compound & system & theory & remark & Hf 4f7/2 XPS binding energy referred to the vacuum level of the surface before adsorption and calibrated to a single measured peak [eV] \\
\hline
hydroxylated monoclinic HfO2(-111), with 2.3 terminal OH and 2.3 bridging OH per nm² & Hf atom (in C3H9HfO3; bonded to 3 O, and to 2 O of the surface) of the adsorbed product of the step O-H* + Hf(OMe)4 → O-Hf(OMe)3* + MeOH, coverage 0.76 per nm² & HSE06 ΔSCF on r2SCAN+rVV10 geometries & its lab check passed, but had no case like this; its calibration, in a metal, may not carry over; the product may have lower forms; less sure for a transition metal in a compound & 21.32 \\